Simulation summary

Calculations on a V_O complex with 2 N replacing 2 neighboring O, near the a-SiO$_2$/a-InGaZnO$_4$ interface (in the amorphous InGaZnO$_4$, 6.4 Å away from interface 1) with HISS (remark: one site in one model; the glass itself may hold the carrier; the defect moves or rebonds away from this site; a nearby site is lower; a lower state of another sort isn't counted; includes a wider rearrangement of the stack; an unsure charge correction; the same calculation in HSE06 missed its lab check) yield a transition level above valence band of amorphous InGaZnO4 (+6/0) of 2.64 eV and a transition level above valence band of amorphous InGaZnO4 (+5/0) of 2.72 eV.
With DFT (r2SCAN), we obtain for Ar at the Σ9 symmetric tilt boundary with GB plane (221) and tilt axis [1-10] in bcc Mo (one solute per 0.89 nm² of boundary area) (remark: not checked against measurements) a free-surface segregation energy from a substitutional site in bulk Mo (negative if bound) (solute at its most stable site on either fracture surface) of -8.59 eV.